Simulation summary

Formula & Space group & Theory & Remark & Formation enthalpy [eV per atom] \\
\hline
Hf3WO8 & Immm & DFT-r2SCAN & - & -3.19 \\
CuInSn & F-43m & DFT-r2SCAN & - & -0.01 \\
TiPd7 & I4/mmm & DFT-HSE06 & - & -0.48 \\
PdPt5 & C2/m & DFT-PBEsol & - & -0.02 \\
Ti2Mo2S5Te3 & P3m1 & r2SCAN+D3(BJ)-ATM & - & -0.92 \\
Nb6PdAu & Pm-3 & SCAN & doubtful: it includes the strain energy of another functional's geometry & -0.22 \\
Sc2HfMn & P4/mmm & MACE-MPA-0 (machine-learned potential) & - & 0.11 \\
Cd6SeTe5 & P-4m2 & WC & - & -0.34 \\
CaSc2ZrO6 & R-3 & SevenNet-0 (machine-learned potential) & - & -3.37 \\
La3Al & Pm-3m & DFT-HSE06 & doubtful: it includes the strain energy of another functional's geometry & -0.20 \\
AlHCl & I4/mmm & WC & - & -0.22 \\
Nb5Ag & P4/mmm & PET-OMat-S (machine-learned potential) & - & 0.12 \\
Ti2TaAlC2 & P63mc & MS1 & - & -0.76 \\
Pb4MgSe2Te3 & R3m & DFT-HSE06 & - & -0.62 \\
MoRh6Sn & P4/mmm & r2SCAN+SOC & - & -0.29 \\
sodium metaantimonite & C2/c & DFT-r2SCAN & - & -1.61 \\